{"compound": "monoclinic Ir4GeSi3", "space_group": "Pm", "method": "r2SCAN meta-GGA", "calculated band gap [eV]": 0.00}